{"formula": "YbH2O2Cl", "sg": "P21/m", "xc": "GGA-PBEsol", "density of states within about 0.4 eV of the Fermi level [states/eV per atom]": 2.614}